DFT results

When an O atom (neighbours Ga at 1.83 Å (which has 4 O), In at 2.09 Å (5 O), In at 2.19 Å (5 O)) in InGaZnO4 in a low-density amorphous state at 5.24 g/cm³ (melt-quench model no. 4, without defects, 1 eV smearing, energy calibration from the experimental ZnO peak position) is calculated with r²SCAN with half a core hole (remark: not checked against measurements; a learned potential made the glass), the peak cross-section of the O K-edge absorption (1st of 5 peaks) is 1.06 Mb, the peak cross-section of the O K-edge absorption (2nd of 5 peaks) is 0.94 Mb, the peak cross-section of the O K-edge absorption (3rd of 5 peaks) is 0.66 Mb, the peak cross-section of the O K-edge absorption (4th of 5 peaks) is 0.62 Mb and the peak cross-section of the O K-edge absorption (5th of 5 peaks) is 0.49 Mb.